Calculated properties

Crystal; Space group; Case; Functional; Result
Ta₂Ni₂AlIn; P4̄m2, tetragonal; keeping the Ta₂Pt₂AlIn lattice; PBEsol+DMFT; "largest long-lived d-shell local moment in the paramagnetic state 0.008 μB; highest instantaneous on-site magnetic moment of the d electrons 1.060 μB"
LuTaSe₄; P2/c, monoclinic; -; WC; theoretical Eg (direct) 0.538 eV
Ge2Si11C; Imm2; on the lattice of Sn2Si11C; v2-sregTM; average DOS within approximately ±0.4 eV of the Fermi level 0.052 states/eV per atom
CoCrH6; R-3; -; AM05; net spin moment 0.38 μB/atom